Simulation summary

Calculations on Ru3Rh2Al5 (space group P4/mmm) (+1% biaxial strain in the (100) plane) with GGA-PBEsol yield an energy relative to the unstrained cell of 3.069 meV/atom and a mean in-plane stress, positive in tension of 3.700 GPa.

Calculations on TiHfN2 (space group P-6m2) with GGA-PBEsol yield a volume of 10.4 Å³ per atom.

Calculations on TiZrBa2O6 (space group Fm-3m) (-1.5% uniaxial strain along [110], other dimensions held) with rev-vdW-DF2 yield an electron effective mass of 0.57 electron masses.

With PET-OMAD-S (machine-learned potential), we obtain for Al4Sb3P (space group P-43m) a Vickers hardness (empirical estimate) of 4.470 GPa, a longitudinal speed of sound in a polycrystal of 4.969 km/s, a transverse speed of sound in a polycrystal of 2.747 km/s and an elastic Debye temperature of 305.0 K.

With GGA-PBE, we obtain for Li5Cl4Br (space group I4/mmm) a volume of 18.2 Å³ per atom.

Calculations on MnAgNaO2 (space group Cccm) with PBE+U yield a volume of 15.3 Å³ per atom.

Calculations on Ta2NbPO10 (space group Pm) with GGA-PBE yield a mean distance from the P site to its 5 nearest neighbours of 1.734 Å.

Calculations on SrCaIr3O8 (space group R3m) with revPBE (remark: doubtful: it includes the strain energy of another functional's geometry) yield a formation energy of -1.45 eV per atom.

With HSE, we obtain for wurtzite GaAs a theoretical smallest direct gap of 1.284 eV. Experiment gives GaAs (F-43m) a band gap of 1.4 eV (300 K).

With GGA-PBEsol, we obtain for TaNb2TiO8 (space group Pm) (+1.6% biaxial strain in the (010) plane) a volume of 11.6 Å³ per atom.

With LDA, we obtain for ZnMgO2 (space group I-42d) an energy relative to the Cmmm order of -3.590 meV/atom.

With GW (G0W0 from PBEsol), we obtain for sulvanite-type TaCu3S4 a theoretical smallest direct gap of 3.017 eV.